r²SCAN+rVV10 gives CsSnI3 (P4/mbm) a density of 4.58 g/cm³, an energy above competing phases of 20 meV/atom and a cohesive energy of 2.77 eV/atom.
HSEsol predicts that KAg15Cd8Si8Se24S8 (P1) (no spin) has a density of 5.26 g/cm³.
r²SCAN+rVV10 predicts that tetragonal Ag₂SrSiS₄ (I-42m, no. 121) has a density of 4.43 g/cm³, an energy above competing phases of -12 meV/atom and a cohesive energy of 4.20 eV/atom. In the lab, it shows a density of 4.379 g/cm³ (tetragonal, X-ray density).
r²SCAN predicts that Hf2OsTl (P4/mmm) has a density of 15.62 g/cm³, a cohesive energy of 6.02 eV/atom and a states at Fermi level of 0.722 per eV per atom.
optB86b-vdW gives hexagonal MoHgTe₂ (P-6m2, no. 187) a density of 8.54 g/cm³ and an energy above competing phases of 13 meV/atom.
r²SCAN predicts that monoclinic Pt₃Mo (C2/m, no. 12) has a density of 18.62 g/cm³, an energy above competing phases of 0 meV/atom, a cohesive energy of 5.99 eV/atom and a states at Fermi level of 0.56 per eV per atom.
r²SCAN+rVV10 gives thortveitite-type In2Ge2O7 (C2/m) a density of 5.69 g/cm³, an energy above competing phases of 41 meV/atom and a cohesive energy of 4.88 eV/atom.
r²SCAN gives tetragonal Nb₃Y₂N (P4/nmm, no. 129) a density of 6.82 g/cm³, an energy above competing phases of 81 meV/atom, a cohesive energy of 5.96 eV/atom and a states at Fermi level of 0.95 per eV per atom.
r²SCAN+rVV10 gives PbS (Pnma) a density of 7.58 g/cm³, an energy above competing phases of 14 meV/atom and a cohesive energy of 3.75 eV/atom. Experimentally, PbS (Fm-3m) has a cohesive energy of 570 kJ/mol (heats of formation). Experimentally, PbS (cubic, Fm-3m) has a density of 7.5973 g/cm³.
r²SCAN predicts that rhombohedral Mo₆AcSe₈ (R-3, no. 148) has a density of 7.28 g/cm³, an energy above competing phases of -22 meV/atom, a cohesive energy of 4.74 eV/atom and a states at Fermi level of 0.46 per eV per atom.
B3LYP gives triclinic Cd₇BeSi₈As₁₂P₄ (P1, no. 1) a density of 4.50 g/cm³ and an energy above competing phases of 31 meV/atom.
r²SCAN gives monoclinic Au₃Cu₄PbO₁₂ (P2, no. 3) a density of 8.62 g/cm³, an energy above competing phases of 73 meV/atom, a cohesive energy of 3.61 eV/atom and a states at Fermi level of 0.13 per eV per atom.